Calculated properties

| Compound | Symmetry | Case | Method | Remark | Result |
|---|---|---|---|---|---|
| CaSn2Sb | P4/mmm | -1.5% biaxial strain in the (001) plane | PET-OMat-S (machine-learned potential) | without LO-TO splitting | highest zone-center phonon frequency 166 cm-1 |
| In4SnPb3 | #21 | - | DFT (PBEsol) | - | density 9.031 g/cm³; mean distance to the nearest neighbour 3.352 Å; mean distance from Sn to its 12 nearest neighbours 3.382 Å; mean distance from Pb to its 12 nearest neighbours 3.397 Å |
| InGa2Al3P6 | P3m1 | - | DFT (r2SCAN) | - | hole mass (harmonic mean over directions) 0.393 m_e |
| alpha′-Ag3In | - | - | DFT (r2SCAN) | - | theoretical band gap 0.00 eV |
| BaSr3Zn2 | #99 | [001] axis strained uniaxially by +1% | hybrid DFT (HSE06) | without LO-TO splitting | highest zone-center phonon frequency 108 cm-1 |
| TaZn3 | #123 | - | hybrid DFT (HSE06) | doubtful | mean Fermi velocity 7.602 10⁵ m/s |
| SrGdAu2Ga2 | #164 | - | DFT (r2SCAN) | without LO-TO splitting | highest zone-center phonon frequency 174 cm-1 |
| Li2SnN2 | #164 | - | DFT-LDA | - | theoretical band gap 2.31 eV |
| ZrTiCo2Cu2In2 | #115 | +0.8% biaxial strain parallel to (110) | r2SCAN+SOC | - | density of states within about 0.2 eV of the Fermi level 0.884 states/eV per atom; energy relative to the unstrained cell 0.950 meV/atom; mean in-plane stress, positive in tension 1.344 GPa |
| ZnAl2SnO6 | P-3m1 | - | rVV10 | - | lowest optical phonon at the zone centre (negative if imaginary) 55.44 cm⁻¹ |
| Y2PtZn | #123 | - | WC | - | density of states within about 0.2 eV of the Fermi level 0.564 states/eV per atom; mean Fermi velocity 5.041 10⁵ m/s |
| ZnZr3 | #187 | - | WC | - | volume 20.7 Å³/atom |